HSE06 on r2SCAN+rVV10 geometries predicts that wurtzite MgO with 6 Be for Mg in 16 formula units (one quasi-random cell, stress-free) (remark: not checked against measurements; the rock-salt cell is probably only metastable; the rock-salt cell is far from its ideal form; the wurtzite cell's phonons weren't tested) has an energy relative to the rock-salt phase of -89.1 meV per formula unit.